{"formula": "Sc₃InO", "sg": "Pm3̄m, No. 221", "xc": "PET-OMat-S (machine-learned potential)", "lowest optical phonon frequency at Γ (imaginary shown as negative) [cm-1]": 145.4}
{"formula": "Ti2Bi", "sg": "I4/mmm", "xc": "DFT (LDA)", "lowest optical phonon frequency at Γ (imaginary shown as negative) [cm-1]": 66.71}